Compound	Symmetry	Case	Functional	Remark	Result	experimental value
ZrSb	P213	(001) surface, 8.4 Å film	r2SCAN meta-GGA	doubtful: it includes the strain energy of another functional's geometry	surface energy 1.1 J/m²	-
iron diantimonide (0 1 0) surface	Pnnm	6.4 Å thin film	SevenNet-0 (machine-learned potential)	-	surface energy 0.9 J/m²	-
aluminum nitride (10-10) surface	-	5.4 Å thin film	PBE+D3(BJ)	-	electron affinity 3.0 eV	AlN (wurtzite, P63mc): electron affinity 1.9 eV (298 K)
TiMoS2Se2	P-6m2	neutral Se vacancy, 24-atom cell, from the pure elements	DFT-LDA	doubtful: it includes the strain energy of another functional's geometry	formation energy 3.3 eV	-
Mg2Zn2SiGeO8	Imm2	-	SevenNet-l3i5 (machine-learned potential)	-	shear modulus (Hill average) 79.02 GPa; Young's modulus (Hill average) 205.4 GPa; highest zone-centre vibration of the computed cell 759.4 cm⁻¹; energy of mixing from MgZnSiO4 and MgZnGeO4 in the Imma structure 3.527 meV/atom	-
aluminum arsenide	-	neutral Al vacancy, 54-atom host supercell, Al-rich regime	DFT-LDA	doubtful: it includes the strain energy of another functional's geometry	formation energy 4.2 eV	-
Ru4GeSn3	R3	-	DFT (PBEsol)	-	lattice constant a 7.229 Å; lattice constant c 8.592 Å; density 10.67 g/cm³; mean distance to the nearest neighbour 2.559 Å; mean distance from Ru to its 13 nearest neighbours 2.896 Å	-
Ga2SeS	P-6m2	-	PBEsol+D3(BJ)	-	elastic constant C44 18.05 GPa; Poisson's ratio (Hill average) 0.233	-